PtPb$_4$ (space group Ccce), (001) surface, 6.7 Å thick film
functional: optB88-vdW
density of states within about 0.2 eV of the Fermi level: 0.648 states/eV per atom